Crystal & Space group & Functional & Remark & Highest optical phonon frequency at Γ [cm-1] \\
\hline
trigonal Ga$_{4}$As$_{3}$Sb & No. 156 & r²SCAN & without LO-TO splitting & 263 \\
cubic Zn$_{3}$CuTe$_{4}$ & No. 215 & r²SCAN & without LO-TO splitting & 180 \\